{"compound": "InLaPdPt", "space_group": "P-6m2", "method": "r²SCAN", "calculated SOC-corrected band gap [eV]": 0.00}
{"compound": "B2FrO6Ta", "space_group": "Pmn21", "method": "r²SCAN", "shear modulus of elasticity [GPa]": 34.2, "Young's modulus [GPa]": 92.6, "lateral contraction ratio ν": 0.35, "ρ [g cm⁻³]": 5.86, "bulk modulus of elasticity [GPa]": 95.4, "universal anisotropy index (5G_V/G_R + K_V/K_R − 6)": 6.7}
{"compound": "Au6MgMn", "space_group": "C2/m", "method": "r²SCAN", "remark": "metallic, and in good metals electrons carry most of the heat", "K/G": 4.19, "longitudinal acoustic velocity [km/s]": 3.38, "transverse sound velocity [km/s]": 1.44, "mean sound speed [km/s]": 1.63, "characteristic Debye temperature Θ [K]": 188, "κ_ph,min [W/m-K]": 0.52}
{"compound": "C14 TaV2", "method": "r²SCAN", "CIE 1976 lightness": 84, "redness (a*)": -2, "CIELAB b*": 0.00, "metric chroma C*_ab": 2}